DFT results

formula	space group	system	theory	remark	result
orthorhombic potassium sodium gold sulfide KNa$_{2}$AuS$_{2}$	Pnnm, #58	-	N12	-	electron effective mass 0.80 m_e
Ti4S3O3	C2	-	LDA	doubtful: it includes the strain energy of another functional's geometry	energy of mixing from Ti2O3 and Ti2S3 in the Immm structure 184.2 meV/atom
monoclinic BiTl$_{2}$YSe$_{3}$S	Pm, #6	-	PBEsol	-	formation energy -0.91 eV/atom
Pt4AgTiCu4	Pmmm	at 10 GPa	HSE06	-	volume 13.5 Å³/atom
KAlO2	P-3m1	-	HSE06	-	calculated band gap 6.32 eV
NbAgCoNi3	R3m	-	BEEF-vdW	-	formation energy -0.07 eV/atom
rhombohedral sodium strontium cesium chloride NaSr$_{2}$CsCl$_{6}$	R3, #146	-	SCAN	doubtful: it includes the strain energy of another functional's geometry	formation energy -2.54 eV/atom
tetragonal cadmium mercury zinc telluride CdHg$_{2}$ZnTe$_{4}$	P-4m2, #115	-	PET-OMat-S (machine-learned potential)	-	formation energy -0.30 eV/atom